Simulation summary

Within DFT (LDA), rhombohedral ordered In0.5Ga0.5Te (R-3m, #166) is found to have a density of states N(E) averaged over approximately E_F ± 0.2 eV of 0.407 states/eV per atom and an average Fermi velocity of 9.692 10⁵ m/s.